[DFT-PBEsol] Zr2TiNb2N5 (space group I4mm), (110) surface, 6.6 Å film (remark: doubtful: the cell's symmetry or starting geometry may have kept it from a lower structure): E_surf = 1.5 J/m2
[HISS+SOC] Ca1 Pt2 Y1 (space group P4/mmm), (110) face, 4.9 Å slab (remark: doubtful: it includes the strain energy of another functional's geometry): E_surf = 0.9 J/m2
[DFT-HSE06] Ca2 Cu2 Ga1 (space group C2/c), (100) face, 13.7 Å slab (remark: doubtful: it includes the strain energy of another functional's geometry): E_surf = 0.7 J/m2
[DFT (LDA)] Al1 Co2 U2 (space group P4/mbm), (100) face, 7.0 Å slab (remark: doubtful: it includes the strain energy of another functional's geometry): E_surf = 2.5 J/m2
[DFT-r2SCAN] P4N6O (space group Pnnm), (010) surface, 10.3 Å film: E_surf = 1.2 J/m2
[TM] Heusler Zr₂TiAl, (110) face, 4.8 Å slab (remark: doubtful: it includes the strain energy of another functional's geometry): E_surf = 1.9 J/m2
[r²SCAN+rVV10] PdPbF6 (space group R-3m), (11-20) surface, 7.3 Å film: E_surf = 0.3 J/m2
[SevenNet-0 (machine-learned potential)] K4 O4 Th1 (space group C2/m), (010) face, 7.5 Å slab: E_surf = 0.5 J/m2
[revTPSS] Cd1 Pb2 Se4 Sn1 (space group R3m), (112̄0) face, 10.5 Å slab (remark: doubtful: it includes the strain energy of another functional's geometry): E_surf = 0.4 J/m2
[DFT-PBEsol] Co6 Ir1 Ni5 (space group Immm), (001) face, 15.7 Å slab: E_surf = 2.9 J/m2
[DFT-r2SCAN] Ru3Co2 (space group P-3m1), (10-10) surface, 4.6 Å film (remark: doubtful: it includes the strain energy of another functional's geometry): E_surf = 2.6 J/m2
[DFT-r2SCAN] Ca1 Cu3 Mg3 (space group P6₃/m), (0001) face, 4.2 Å slab: E_surf = 0.9 J/m2
[PET-OMAD-S (machine-learned potential)] Al1 As1 Ga4 P4 (space group I4̄m2), (100) face, 3.9 Å slab: E_surf = 0.7 J/m2
[PET-OMat-S (machine-learned potential)] Hf1 N2 Zn1 (space group R3̄m), (101̄0) face, 9.5 Å slab: E_surf = 1.9 J/m2
[MACE-MPA-0 (machine-learned potential)] Al2 Co1 Cu2 (space group I4mm), (110) face, 6.3 Å slab: E_surf = 1.4 J/m2
[DFT-r2SCAN] Ag1 Ge2 La2 Pd1 (space group P6̄m2), (112̄0) face, 11.0 Å slab: E_surf = 1.2 J/m2
[r²SCAN+rVV10] Be6 Ni1 Zn1 (space group R3̄m), (112̄0) face, 7.3 Å slab: E_surf = 2.0 J/m2
[DFT-PBEsol] U2Ir2In (space group P4/mbm), (100) surface, 11.4 Å film: E_surf = 2.0 J/m2
[DFT-r2SCAN] NbCoGe (space group F-43m), (110) surface, 14.0 Å film: E_surf = 2.7 J/m2
[DFT-r2SCAN] Al2 Ir3 Mo1 (space group P4/mmm), (110) face, 6.1 Å slab: E_surf = 2.7 J/m2
[r²SCAN+SOC] Al2 La3 Sn2 (space group Immm), (100) face, 11.0 Å slab (remark: doubtful: it includes the strain energy of another functional's geometry): E_surf = 1.0 J/m2
[DFT-PBEsol] magnesium orthosilicate (space group Fddd), (001) face, 8.1 Å slab: E_surf = 1.2 J/m2
[DFT-PBEsol] Ba3In2Ge4 (space group C2/m), (110) surface, 8.4 Å film: E_surf = 0.7 J/m2
[r²SCAN+rVV10] Al2 La1 Y1 (space group P4/mmm), (110) face, 10.3 Å slab: E_surf = 1.1 J/m2
[DFT-PBEsol] Mo4 Nb3 W2 (space group P3̄m1), (101̄0) face, 7.8 Å slab: E_surf = 3.4 J/m2
[DFT-HSE06] Be1 Cd1 Se2 (space group Pmc2₁), (110) face, 13.5 Å slab: E_surf = 0.3 J/m2
[DFT-PBEsol] Zn4SSe3 (space group Cm), (010) surface, 5.9 Å film: E_surf = 0.5 J/m2
[BEEF-vdW] Hf5In (space group P-62m), (10-10) surface, 9.4 Å film (remark: doubtful: it includes the strain energy of another functional's geometry): E_surf = 2.2 J/m2
[DFT-PBEsol] Co1 Ge1 Mg1 Ru1 (space group F4̄3m), (110) face, 10.4 Å slab: E_surf = 1.8 J/m2
[DFT-HSE06] ZrTaC (space group C2/m), (110) surface, 9.1 Å film (remark: doubtful: it includes the strain energy of another functional's geometry): E_surf = 2.9 J/m2
[TM] RbSb (space group P212121), (001) surface, 6.4 Å film (remark: doubtful: it includes the strain energy of another functional's geometry): E_surf = 0.2 J/m2
[rMS-RPBEl] N5 Zr4 (space group C2/m), (001) face, 6.8 Å slab (remark: doubtful: it includes the strain energy of another functional's geometry): E_surf = 1.2 J/m2